First-principles data

Q: What does DFT (r2SCAN) give for Ta3CN2 (Cm)?
A: The volume is 11 Å³ per atom.

Q: What does SOGGA give for Mo3ZrSe8 (P-3m1)?
A: The density of states within about 0.4 eV of the Fermi level is 0.569 states/eV per atom.